Computed values

[DFT (LDA)] Cs₂SiF₆ (cesium hexafluorosilicate) [Fm3̄m, #225], at the lattice parameters of Cs₂RuF₆: calculated smallest direct gap = 6.860 eV
[HSE12s+SOC] In5PAs3Sb [Imm2]: calculated smallest direct gap = 0.234 eV